Computed values

monoclinic MgPt7Sb2P2 in C2/m, Ge-on-Sb substitution, on 1 of 8 sublattice sites
functional: HSE12s
electronic density of states near the Fermi level (within about 0.4 eV): 0.343 states/eV per atom

tetragonal LaPt3B in P4mm
functional: HSEsol
electronic density of states near the Fermi level (within about 0.4 eV): 0.117 states/eV per atom
VRH shear modulus G: 70.37 GPa
VRH-averaged elastic modulus E: 188.1 GPa
second-order elastic constant C11: 273.1 GPa
second-order elastic constant C12: 162.9 GPa
second-order elastic constant C13: 143.8 GPa

InGeGaTe3 in P3m1
functional: r2SCAN+SOC
electronic density of states near the Fermi level (within about 0.4 eV): 0.367 states/eV per atom

cubic Cu3BiO4 in Pm-3n
functional: HISS
electronic density of states near the Fermi level (within about 0.4 eV): 0.315 states/eV per atom

Mg4IrPtAl2 in P-6m2, Pd substituting for Pt, 1 in 4
functional: DFT-r2SCAN
electronic density of states near the Fermi level (within about 0.4 eV): 0.441 states/eV per atom

monoclinic Ge3Si5C6 in Cm, neutral Si monovacancy (site 4 of 5), 42-atom supercell
functional: DFT-r2SCAN
electronic density of states near the Fermi level (within about 0.4 eV): 0.086 states/eV per atom

monoclinic NbTi5C6 in P2/m, O-on-C substitution (site 2 of 4), on 1 of 24 sublattice sites
functional: DFT-PBEsol
electronic density of states near the Fermi level (within about 0.4 eV): 0.243 states/eV per atom

cubic TaRuCoAl in F-43m, Zn-on-Al substitution, on 1 of 8 sublattice sites
functional: DFT-PBEsol
electronic density of states near the Fermi level (within about 0.4 eV): 0.591 states/eV per atom
spin polarization around the Fermi energy: 35.79 %
total magnetic moment per cell: 6.358 μ_B
largest local magnetic moment (spin contribution): 0.735 μ_B

tetragonal yttrium disilicide, K-on-Y substitution, 25% K doping
functional: HSEsol
electronic density of states near the Fermi level (within about 0.4 eV): 0.302 states/eV per atom

orthorhombic La4Pt3Au in Pmm2, neutral La monovacancy (next to 4 Au and 3 Pt), 32-atom supercell
functional: DFT-PBEsol
electronic density of states near the Fermi level (within about 0.4 eV): 0.741 states/eV per atom

YNb2Ru3 in P4/mmm
functional: DFT (LDA)
electronic density of states near the Fermi level (within about 0.4 eV): 0.854 states/eV per atom

NbIr2Rh in P4/mmm
functional: vdW-DF-cx
electronic density of states near the Fermi level (within about 0.4 eV): 0.485 states/eV per atom

monoclinic Mg2Y3Au3In in Cm, Ga-on-Au substitution (next to 2 In, 4 Mg and 3 Y), on 1 of 9 sublattice sites
functional: DFT-HSE06
electronic density of states near the Fermi level (within about 0.4 eV): 0.483 states/eV per atom

monoclinic TaNbMoAl9 in Cm, neutral Al monovacancy (next to 8 Al, 3 Mo and 1 Ta), 36-atom supercell
functional: DFT-r2SCAN
electronic density of states near the Fermi level (within about 0.4 eV): 0.195 states/eV per atom
total magnetic moment per cell: 0.000 μ_B
largest local magnetic moment (spin contribution): 0.000 μ_B

MgLaRh4 in F-43m, neutral Mg-on-La antisite, 24-atom cell
functional: AM05
electronic density of states near the Fermi level (within about 0.4 eV): 0.919 states/eV per atom

YRu2CP in C2/c
functional: DFT-r2SCAN
electronic density of states near the Fermi level (within about 0.4 eV): 0.343 states/eV per atom

trigonal YSc2S3 in P-3m1
functional: HISS
electronic density of states near the Fermi level (within about 0.4 eV): 0.424 states/eV per atom

CoPtSi in F-43m, neutral Si-on-Pt antisite, 24-atom cell
functional: MS-B86bl
electronic density of states near the Fermi level (within about 0.4 eV): 0.371 states/eV per atom

tetragonal ScIn in P4/mmm
functional: MS-B86bl
electronic density of states near the Fermi level (within about 0.4 eV): 0.829 states/eV per atom

trigonal WAlC2 in P3m1, N-on-C substitution (next to 1 Al and 3 W), on 1 of 18 sublattice sites
functional: rMS-RPBEl
electronic density of states near the Fermi level (within about 0.4 eV): 0.356 states/eV per atom

PtPd9Bi2 in P4/mmm, neutral Bi interstitial, 24-atom cell
functional: r2SCAN+SOC
electronic density of states near the Fermi level (within about 0.4 eV): 0.705 states/eV per atom

HfFe2Al in Immm
functional: DFT-r2SCAN
remark: doubtful: the cells may be in different spin or electronic states, so their differences needn't come from the stated change
electronic density of states near the Fermi level (within about 0.4 eV): 0.871 states/eV per atom
spin polarization around the Fermi energy: -78.95 %
largest local magnetic moment (spin contribution): 0.624 μ_B

Ta4Ni3 in Cmmm
functional: GAM
electronic density of states near the Fermi level (within about 0.4 eV): 0.956 states/eV per atom

orthorhombic SrZnGa2Sn in Imm2
functional: DFT-r2SCAN
electronic density of states near the Fermi level (within about 0.4 eV): 0.216 states/eV per atom

monoclinic ZrTiNi4Te6 in Pm
functional: BEEF-vdW
electronic density of states near the Fermi level (within about 0.4 eV): 0.867 states/eV per atom
ΔH_mix relative to TiNi2Te3 (P21/m) and ZrNi2Te3 (P21/m): 2.053 meV/atom

tetragonal ZrCrB in P4/nmm
functional: HSE03
electronic density of states near the Fermi level (within about 0.4 eV): 0.527 states/eV per atom

tetragonal TiNi6Ge in P4/mmm
functional: DFT-r2SCAN
electronic density of states near the Fermi level (within about 0.4 eV): 0.595 states/eV per atom

hexagonal TiNbGe in P-62m, neutral Ge monovacancy (9-fold site), 27-atom supercell
functional: SOGGA
electronic density of states near the Fermi level (within about 0.4 eV): 0.643 states/eV per atom

triclinic Sn3Te2S2 in P-1, Sb-on-Te substitution, on 1 of 10 sublattice sites
functional: DFT-HSE06
electronic density of states near the Fermi level (within about 0.4 eV): 0.297 states/eV per atom

tetragonal Ca2ZrPd9 in P4/mmm, neutral Ca monovacancy, 24-atom supercell
functional: DFT-r2SCAN
electronic density of states near the Fermi level (within about 0.4 eV): 0.712 states/eV per atom

tetragonal CoGa5 in I4/mcm
functional: HSEsol
electronic density of states near the Fermi level (within about 0.4 eV): 0.258 states/eV per atom

Sr2Ti2O5 in P4/mmm, neutral C interstitial, 36-atom cell
functional: r2SCAN+SOC
electronic density of states near the Fermi level (within about 0.4 eV): 0.259 states/eV per atom